Crystal & Symmetry & Case & Functional & Remark & Isotropic hfcc for ¹⁹⁵Pt [MHz] \\
\hline
tetragonal strontium titanate & I4/mcm & substitutional Pt impurity at the Ti site (Pt_Ti), charge -1, spin 1/2, about C1 symmetry, nucleus: Pt with 6 O at 2.00 to 2.17 Å, part of the defect and with the most spin & r²SCAN on HSE06 geometries & transition-metal guests' couplings missed their lab check; much of the isotropic part may be the PAW potential's error; some of the distortion may be the host's own; the orbital term is left out, and may be large; in a test radical the isotropic part was over 25% off the all-electron value & 39.3 \\
zinc-blende SiGe & F-43m & Pt on Si's site, an ordered alloy, charge +1, spin 1/2, about C3v symmetry, nucleus: Pt with 4 Ge at 2.42 to 2.43 Å, part of the defect and with the most spin & PBEsol on HSE06 geometries & transition-metal guests' couplings missed their lab check; sensitive to the k-mesh; much of the isotropic part may be the PAW potential's error; the orbital term is left out, and may be large & -38.7 \\